{"formula": "polar orthorhombic HfO2", "sg": "Pca21", "case": "pair made of a zirconium substitutional on hafnium and a titanium substitutional on hafnium, charge +1, spin 1/2, about C1 symmetry, nucleus: O with 2 Hf at 2.14 to 2.26 Å, 1 Ti at 2.15 Å and 1 O at 2.30 Å, with the most spin", "xc": "HSE06", "remark": "a lower, rearranged state exists; the electron may be partly the host's own", "principal component of A(¹⁷O) with the smallest absolute value [MHz]": 39.3, "¹⁷O principal hyperfine coupling constant (middle by magnitude) [MHz]": 41.7, "¹⁷O principal hyperfine coupling constant (largest in magnitude) [MHz]": -254, "A_iso^core(¹⁷O) [MHz]": 85.1}
{"formula": "HfO4Si", "sg": "I41/amd", "case": "pair made of a phosphorus substitutional on silicon and a lanthanum substitutional on hafnium, charge +1, spin 1/2, about C2v symmetry, nucleus: Si with 4 O at 1.61 to 1.62 Å, 4.18 Å from the atom with the most spin, mean of 2 alike", "xc": "HSE06", "remark": "the isotropic part lacks core polarization", "weakest principal silicon-29 hyperfine coupling [MHz]": 7.48, "intermediate-magnitude principal value of the ²⁹Si hyperfine tensor [MHz]": 8.84, "largest-magnitude principal component of A(²⁹Si) [MHz]": 8.92}
{"formula": "ordered In0.25Al0.75P", "sg": "P-43m", "case": "vanadium substitutional on indium, alloy with an ordered atomic arrangement", "xc": "HSE06", "remark": "this method missed its lab check on levels", "ZPL energy for hole capture by the -1 charge state [eV]": 1.90, "Franck–Condon relaxation energy on hole trapping by the -1 charge state [eV]": 0.20, "average phonon energy for hole capture in charge state -1 [meV]": 42, "lower-bound estimate of the Huang–Rhys parameter S for hole trapping in charge state -1": 4.7, "classical hole capture barrier (q = -1) [eV]": 3.62, "Eem (radiative h⁺ capture, initial charge -1) [eV]": 1.70}
{"formula": "MoF6 on an initially clean (100) surface of MgO", "case": "coverage 0.71 × 10¹⁴ cm⁻², molecular state", "xc": "r²SCAN+rVV10", "remark": "a bond of the surface opens", "net charge of the adsorbed species by Bader partitioning [e]": -0.66, "E_vac(after adsorption) − E_vac(before adsorption) [eV]": 1.04}
{"formula": "SiCl4 adsorbed on Ru/Si-terminated CsCl-type RuSi(110) precovered with 12.3 O per nm²", "case": "lateral cell area: 0.97 nm²", "xc": "r²SCAN+rVV10//rev-vdW-DF2", "remark": "the same calculation in rev-vdW-DF2 missed its lab check on clean surfaces; the surface itself rearranges; the layer rearranges into a lower form than its reference; an adsorbed state may be short-lived; the layer has a lower arrangement that the search missed; the search may have missed a lower arrangement of the layer; may include a further rebuilding of the surface", "Ead (negative = bound) [eV]": -0.54, "coverage-induced change in adsorption energy from the clean surface (positive if weaker) [eV]": -0.01}
{"formula": "bare (110) face of GaAs", "case": "intact adsorbed AlMe3, surface coverage 0.74 nm⁻²", "xc": "r²SCAN on r²SCAN+rVV10 geometries", "adsorbate-induced vacuum level shift relative to the adsorbate-free surface [eV]": -0.25}
{"formula": "gaseous WEt5", "case": "name: pentaethyltungsten", "xc": "ωB97M-V//ωB97X-D3(BJ)", "remark": "not checked against measurements", "electron affinity (adiabatic, anion rearranged) [eV]": 1.03}
{"formula": "ZrSiO4", "sg": "I41/amd", "case": "C on O's site", "xc": "r2SCAN", "remark": "the spin is unsure; this charge state isn't settled", "local magnetic moment on the C atom in charge state +1, within its PAW sphere [μB]": 0.43, "local magnetic moment on the C atom in charge state 0, within its PAW sphere [μB]": 0.78, "local magnetic moment on the C atom in charge state -1, within its PAW sphere [μB]": 0.36}
{"formula": "bare Co(0001)", "case": "ordered monolayer of the sulfonic acid C10H5F17O3S (R-SO3H → RSO3* + ½ H2, R = 1H,1H,2H,2H-perfluorodecyl), 3.81 molecules per nm², 2 per cell", "xc": "BEEF-vdW on rev-vdW-DF2 geometries", "remark": "not checked against measurements; uncertain by about 0.2 μB", "m_spin(coated FM slab) − m_spin(uncoated FM slab) [μB per molecule]": -0.1}
{"formula": "TaN(10-11) surface reaction Ta(NH)I3* → TaNI3* + H* (ε phase, N-terminated slab)", "xc": "RPBE//rev-vdW-DF2", "remark": "a pose with a barely broken bond is lower; further bonds break past the saddle", "reaction barrier measured from the adsorbed reactant [eV]": 1.17}
{"formula": "rocksalt SrO with 1 Sr replaced by Mg in a supercell of 16 formula units", "case": "SG R3m, σij = 0, pseudocubic a ≤ b ≤ c", "xc": "PBEsol on r²SCAN+rVV10 geometries", "remark": "not checked against measurements", "mean Z*aa(O) [e]": -2.42, "average Born dynamical charge of O along b [e]": -2.42, "average Born effective charge of O along the c axis [e]": -2.42}
{"formula": "second transition state in the aqueous cleavage of the Si-O bond of SiF3-OHf(OH)3 (a cluster model of a silicate of Hf) by OH⁻", "case": "3 further explicit waters, etchant at 1 mol/L, associative path; at this point: 2 H transfers", "xc": "B3LYP-D4/C-PCM", "Si-O bond distance (bond to the leaving group) [Å]": 1.653, "magnitude of the imaginary wavenumber [cm^-1]": 953}
{"formula": "product complex of the gas-phase silylation MoH2(EtCp)2 + SiH4 → MoH2(EtCp)(SiH3) + EtCpH", "case": "singlet; EtCpH: 1-ethylcyclopentadiene", "xc": "ωB97X-D3(BJ)", "r_Mo–C (bond cleaved in the reaction) [Å]": 2.20, "Mayer bond index of the Mo-C bond that the reaction cleaves": 2.52, "r_H–Si (bond cleaved in the reaction) [Å]": 2.99, "Mayer bond index of the H-Si bond that the reaction cleaves": 0.00, "Mo–Si distance (bond formed in the reaction) [Å]": 2.47, "Mo-Si Mayer bond order (bond formed by the reaction)": 0.81}
{"formula": "the aqueous cleavage of the Si-Si bond of Si(OH)F-Si on an edge of a ten-atom cage cut from silicon and capped with H, as on a (100) face (a cluster model of silicon) by NH2O⁻", "case": "3 further explicit waters, etchant at 1 mol/L, associative path", "xc": "PBE0-D3(BJ)/SMD//B3LYP-D4", "remark": "this method missed its lab check", "ΔG(separated reactants → product complex) at 25 °C [kJ/mol]": -86.2}
{"formula": "clean (110) facet of RuO2", "case": "ordered monolayer of the alcohol C4H10O (R-OH → RO* + H*, R = butyl, H* on a surface anion), 2.55 molecules per square nanometre, with 1 in the computational cell", "xc": "rev-vdW-DF2", "remark": "this kind of calculation missed its lab check; r2SCAN+rVV10's magnetism here may be an artefact; without spin, though the layer may be magnetic", "monolayer thickness d between the uppermost atoms of the uncoated substrate and of the molecules, neglecting H [Å]": 2.9}
{"formula": "ordered Mg0.125Zn0.875Se", "sg": "F-43m", "case": "gallium substitutional on zinc, ordered alloy, 24g Wyckoff site, 4-fold Se coordination, average bond length 2.46 Å", "xc": "HSE06", "remark": "a further charge may be stable; this method missed its lab check", "highest stable charge state [e]": 1, "lowest value of q among the stable charge states [e]": 0.00}
{"formula": "free-standing (011) slab of polar orthorhombic (Pca21) Hf0.5Zr0.5O2 with 8 cation layers", "case": "Ps along c, interleaved Hf and Zr atomic layers, double-sided HF adsorption, 3 per side per 37 Å² cell", "xc": "PBEsol on r²SCAN+rVV10 geometries", "remark": "not checked against measurements; includes the effect of the field from its faces' net charge; the bare film is only metastable", "average adsorption energy E_ads per HF molecule, referenced to the clean slab (negative if favourable) [eV]": -1.853}
{"formula": "bare Cu(111)", "case": "surface Cu atom (bonded to 9 Cu, and to Ti of the adsorbate; 0.1 Å above the adsorbate-free surface's top heavy atom) beside intact adsorbed Ti(NMe2)4, coverage 0.67 per nm²", "xc": "r²SCAN on r²SCAN+rVV10 geometries", "Q_Bader of Cu (ground state) [e]": -0.05, "final-state partial charge on Cu from Bader analysis, including the charge of the core hole [e]": 0.44}
{"formula": "wurtzite OZn", "sg": "P63mc", "case": "palladium substitutional on zinc, charge 0, spin 1, about Cs symmetry, nucleus: Pd with 4 O at 2.12 to 2.14 Å, part of the defect and with the most spin", "xc": "PBEsol on HSE06 geometries", "remark": "transition-metal guests' couplings missed their lab check; the orbital term is left out, and may be large", "isotropic ¹⁰⁵Pd hyperfine coupling a [MHz]": 37.5, "¹⁰⁵Pd axial hyperfine constant b (with A∥ = a + 2b) [MHz]": -7.38}
{"formula": "the reaction SiI3OCH3* → SiI2OCH3* + I* on Si-terminated NbSi2(10-12) precovered with 11.7 O per nm²", "case": "1.53 nm² cell", "xc": "optB88-vdW//rev-vdW-DF2", "remark": "not checked against measurements; the surface itself rearranges; the layer rearranges into a lower form than its reference; the layer rearranges into a higher form than its reference, and a lower one may exist; the layer has a lower arrangement that the search missed; may include a further rebuilding of the surface", "reaction energy at infinite separation of the adsorbed species [eV]": -1.21}
{"formula": "HCl-driven scission of the Ge–O bond of Ge(GeH3)2(OH)–OGeH3, a cluster model of native germanium oxide, in aqueous solution", "case": "explicit solvation by 3 extra waters, 1 molar etchant in preassociated form, associative channel", "xc": "ωB97M-V/SMD//B3LYP-D4", "remark": "this method missed its lab check; the change with temperature is unreliable", "Gibbs free energy of activation ΔG‡ at 80 °C for the greatest climb from the reactants or any previously reached minimum [kJ/mol]": 28.3, "log10 of the Eyring rate constant per bond (s⁻¹) at 80 °C and 1 M preassociated etchant": 8.7}
{"formula": "protonolysis reaction GeCl3NH2(g) + NH3(g) → GeCl2(NH2)2(g) + HCl(g)", "xc": "ωB97X-D3(BJ)", "reaction entropy change ΔS at 298 K and a pressure of 1 bar [J/(mol K)]": -7.5, "ZPE contribution to the enthalpy of reaction [kJ/mol]": -6.5}
{"formula": "amorphous Ga-Zn mixed oxide with a molar Ga-to-Zn ratio of 1:5", "case": "O atom (bonded to 4 Zn; 3.75 Å from the defect) at interstitial H (charge -1; as a hydroxyl; nearest metals Ga at 2.4 Å, Zn at 2.4 Å, Zn at 2.8 Å, Zn at 3.0 Å and Zn at 3.1 Å)", "xc": "r2SCAN", "remark": "such values missed their lab check; a learned potential made the glass; metals trap two of the electrons, and in HSE06 such forms are almost never as stable as charge +1; includes a lasting rearrangement of the glass", "NQCC C_Q for ¹⁷O [MHz]": 1.49, "asymmetry parameter η of the electric field gradient tensor": 0.21}
{"formula": "cubic SZn", "case": "phosphorus substitutional on sulfur, net spin moment: 1 μB for charge 0, 0 μB for charge -1", "xc": "HISS", "remark": "such values missed their lab check", "relaxation energy in charge state 0, from the equilibrium geometry of charge state -1 [eV]": 0.51, "Huang–Rhys S of the final charge state 0 after a vertical transition at the geometry of charge state -1": 23, "effective mode energy in charge state 0, one-dimensional 0/-1 configuration coordinate [meV]": 20, "relaxation energy in charge state -1, from the equilibrium geometry of charge state 0 [eV]": 0.69, "Huang–Rhys S of the final charge state -1 after a vertical transition at the geometry of charge state 0": 22, "effective mode energy in charge state -1, one-dimensional 0/-1 configuration coordinate [meV]": 30}